First-principles data

At the HSE06 level, CaSc2O4 (space group Pnma, no. 62) shows a calculated band gap of 5.2 eV.

At the r²SCAN level, Li2Ru2Si2B (space group I4/mmm, no. 139) shows a net moment of 0.0 μB/atom.